Calculated properties

## non-crystalline La0.44Ti0.35Hf0.21O1.78
r2SCAN meta-GGA results
remark: a learned potential made the glass
static dielectric constant: 21.9

## non-crystalline Nb0.64Te0.36O2.32
r2SCAN meta-GGA results
remark: a learned potential made the glass
static dielectric constant: 24.0

## non-crystalline Ta0.7Te0.3O2.35
r2SCAN meta-GGA results
remark: a learned potential made the glass
static dielectric constant: 20.3

## amorphous Al40Mg33Hf27 oxide
r2SCAN meta-GGA results
remark: a learned potential made the glass
static dielectric constant: 12.6

## non-crystalline Se0.61S0.31Ge0.08
r2SCAN meta-GGA results
remark: a learned potential made the glass
static dielectric constant: 7.02

## non-crystalline silicon-hydrogen (64 at.% Si and 36 at.% H, 1.818 g/cm3)
r2SCAN meta-GGA results
remark: a learned potential made the glass
static dielectric constant: 9.15

## non-crystalline silicon oxynitride (N/(N+O) = 0.25)
r2SCAN meta-GGA results
remark: a learned potential made the glass
static dielectric constant: 4.73

## non-crystalline Si0.69La0.12Ca0.1P0.09O1.88
r2SCAN meta-GGA results
remark: a learned potential made the glass
static dielectric constant: 6.80

## amorphous Si53Al47 oxynitride with 44% N
r2SCAN meta-GGA results
remark: a learned potential made the glass
static dielectric constant: 7.44

## amorphous Si61Al30P9 oxide
r2SCAN meta-GGA results
remark: a learned potential made the glass
static dielectric constant: 4.78

## non-crystalline boron silicon zirconium oxynitride (Si/(B+Si+Zr) = 0.28, Zr/(B+Si+Zr) = 0.23, N/(N+O) = 0.07)
r2SCAN meta-GGA results
remark: a learned potential made the glass
static dielectric constant: 6.56

## non-crystalline Sn0.67Zn0.33Ox
r2SCAN meta-GGA results
remark: a learned potential made the glass
static dielectric constant: 14.2